crystal & space group & functional & remark & effective mass m* of electrons along the axis of largest mass from the HSE06 hybrid functional [m_e] \\
\hline
monoclinic Ga2 Hg1 Se3 & P2_1/m, No. 11 & HSE06 hybrid DFT & or more & 50 \\